DFT results

[DFT-PBEsol] Sc6Zr2Fe [I4/mmm]: mass per unit volume = 4.40 g/cm³, density of states at the Fermi energy = 1.23 per eV per atom
[DFT-r2SCAN] CdSbS2Cl [Pnma]: mass per unit volume = 4.63 g/cm³, signed distance to the hull of all other phases (positive above) = -11 meV per atom, crystal binding energy relative to isolated atoms = 2.90 eV/atom
[r2SCAN+rVV10] Mn2SiSe4 olivine: mass per unit volume = 4.78 g/cm³, signed distance to the hull of all other phases (positive above) = -1 meV per atom, crystal binding energy relative to isolated atoms = 3.97 eV/atom [measured: density 4.66 g/cm³ (orthorhombic, X-ray density)]
[DFT-r2SCAN] magnesium tetrafluoroborate [P2_1]: mass per unit volume = 2.32 g/cm³, signed distance to the hull of all other phases (positive above) = -39 meV per atom, crystal binding energy relative to isolated atoms = 5.21 eV/atom
[r2SCAN+rVV10] thallium antimony telluride [R-3m]: mass per unit volume = 7.22 g/cm³, signed distance to the hull of all other phases (positive above) = -27 meV per atom, crystal binding energy relative to isolated atoms = 2.76 eV/atom [measured: density 7.26 g/cm³]
[DFT-r2SCAN] LiGaW2O8 [P2/c]: mass per unit volume = 7.39 g/cm³, signed distance to the hull of all other phases (positive above) = 7 meV per atom, crystal binding energy relative to isolated atoms = 5.90 eV/atom
[DFT-r2SCAN] PbSb2F12 [P-3]: mass per unit volume = 4.65 g/cm³, crystal binding energy relative to isolated atoms = 3.74 eV/atom
[DFT-r2SCAN] VFe2Ir3 [C2/m]: mass per unit volume = 15.29 g/cm³, signed distance to the hull of all other phases (positive above) = 73 meV per atom, crystal binding energy relative to isolated atoms = 6.21 eV/atom, density of states at the Fermi energy = 0.68 per eV per atom
[DFT-r2SCAN] Eu2(CN2)Cl2 [C2/m]: mass per unit volume = 4.80 g/cm³, signed distance to the hull of all other phases (positive above) = -42 meV per atom, crystal binding energy relative to isolated atoms = 5.21 eV/atom
[DFT-r2SCAN] Gd2Pd2Tl [P4/mbm]: mass per unit volume = 10.73 g/cm³, crystal binding energy relative to isolated atoms = 4.45 eV/atom, density of states at the Fermi energy = 0.53 per eV per atom
[r2SCAN+U] Cs2MgMnF6 [P-6m2]: mass per unit volume = 4.61 g/cm³, signed distance to the hull of all other phases (positive above) = 11 meV per atom
[DFT-PBE] PbGeF6 [R-3m]: mass per unit volume = 6.01 g/cm³, signed distance to the hull of all other phases (positive above) = -74 meV per atom, crystal binding energy relative to isolated atoms = 4.13 eV/atom
[r2SCAN+rVV10] Cs9Mn2Te4Cl5 [I4/mmm]: mass per unit volume = 3.81 g/cm³, signed distance to the hull of all other phases (positive above) = 54 meV per atom, crystal binding energy relative to isolated atoms = 3.20 eV/atom
[r2SCAN+rVV10] TlPbBr3 [Cmcm]: mass per unit volume = 6.38 g/cm³, signed distance to the hull of all other phases (positive above) = 17 meV per atom, crystal binding energy relative to isolated atoms = 3.00 eV/atom
[r2SCAN+rVV10] Mg2Cd3S5 [P3m1]: mass per unit volume = 3.78 g/cm³, crystal binding energy relative to isolated atoms = 3.42 eV/atom
[r2SCAN+rVV10] ReOs3Si3As [R3]: mass per unit volume = 13.60 g/cm³, signed distance to the hull of all other phases (positive above) = 172 meV per atom, crystal binding energy relative to isolated atoms = 6.59 eV/atom